{"formula": "non-crystalline InGaZnO₄ formed by cooling at 270 kelvin per picosecond", "case": "O atom (bonded to 2 In, 1 Ga and 1 Zn at 1.84 to 2.42 Å), defect-free, quenched sample 3", "xc": "r2SCAN with semicore states", "remark": "such values missed their lab check; a learned potential made the glass", "oxygen-17 quadrupolar coupling C_Q [MHz]": 5.26}